## orthorhombic NbCoTe<sub>2</sub> (Cmce), nanosheet, 2 monolayers
HSE06+D3(BJ) results
vacuum work function: 4.68 eV

## trigonal SrCaLaFe<sub>3</sub>O<sub>9</sub> (P3m1)
r2SCAN meta-GGA results
magnetization M: 0.79 Bohr magnetons per atom

## Rb9BaCu2Sb4 (P1), far pair
r2SCAN meta-GGA results
remark: doubtful: the moment doesn't fit the electron count, so bands are partly filled on this k-mesh
total spin magnetic moment of the cell: 1.75 μ_B
largest local spin magnetic moment μ<sub>spin</sub>: 0.040 μ_B

## orthorhombic SrPb<sub>3</sub>Ti<sub>4</sub>O<sub>12</sub> (Amm2), neutral oxygen interstitial (O<sub>i</sub>), 40-site supercell
r2SCAN meta-GGA results
max. displacement of host atoms: 0.632 Å

## KFeAs (P4/nmm), (100) surface, 7.7 Å film
DFT (PBEsol) results
E<sub>surf</sub>: 0.60 J m⁻²

## fergusonite GdTaO<sub>4</sub> (C2/c), (110) face, 4.8 Å thick film
HSE06 hybrid DFT results
magnetization M: 1.17 Bohr magnetons per atom

## monoclinic Zn<sub>2</sub>Hg<sub>2</sub>S<sub>3</sub>Se (Pm)
Stillinger-Weber (force field) results
elastic-constant Debye temperature T<sub>D</sub>: 229.7 K

## HgAs2 (P-3m1), (11-20) surface, 9.2 Å film
DFT (PBEsol) results
E<sub>surf</sub>: 0.32 J m⁻²

## tetragonal FePd<sub>3</sub>Ni<sub>4</sub> (I4/mmm)
HSE06 hybrid DFT results
calculated band gap: 0.00 eV

## tetragonal TiCo<sub>2</sub>Al<sub>3</sub> (P4/mmm), (110) face, 6.0 Å thick film
r2SCAN meta-GGA results
E<sub>surf</sub>: 2.24 J m⁻²

## hexagonal Y<sub>3</sub>NiSn<sub>5</sub> (P-62m)
HSE06 hybrid DFT results
calculated band gap: 0.00 eV

## Li<sub>2</sub>TlCl<sub>3</sub>, thin film exposing the (010) face, thickness t ≈ 8 Å (ordered-cell indices), In substitution at the outermost Tl sites
optB88-vdW results
E<sub>vac</sub> − E<sub>CBM</sub>: 3.28 eV